First-principles data

We ran r²SCAN on Ta₅GaP₂ in I4/mcm, #140 and found that its intensity reflection coefficient at 450 nm is 49 %, its intensity reflection coefficient at 550 nm is 55 %, its intensity reflection coefficient at 633 nm is 55 % and its intensity reflection coefficient at 650 nm is 55 %.
When Mo2Se3S in P3m1 is calculated with r2SCAN+rVV10, the n(Mo 4d) per atom summed over filled states is 5.2, the normalized first moment of the occupied Mo 4d projected density of states about the VBM is -3.20 eV, the n(Se 4p) per atom summed over filled states is 4.2, the normalized first moment of the occupied Se 4p projected density of states about the VBM is -3.60 eV, the n(S 3p) per atom summed over filled states is 4.3 and the normalized first moment of the occupied S 3p projected density of states about the VBM is -3.89 eV.
We ran r2SCAN+rVV10 on NaSrInI₄ in Imma, #74 and found that its principal EFG component Vzz at the Na site is 0.53 ×10²¹ V/m², its EFG asymmetry parameter η at the Na site is 0.95, its magnitude of CQ(Na) is 1.34 MHz, its position of the highest-frequency peak in the sodium NQR spectrum is 0.763 MHz, its principal EFG component Vzz at the Sr site is 4.09 ×10²¹ V/m² and its EFG asymmetry parameter η at the Sr site is 0.55.
When TiNiPdAu in I-4m2, #119 is calculated with r²SCAN, the width of the hyperbolic region is 0.00 eV and the mean interband ε″ (800–2500 nm) is 19.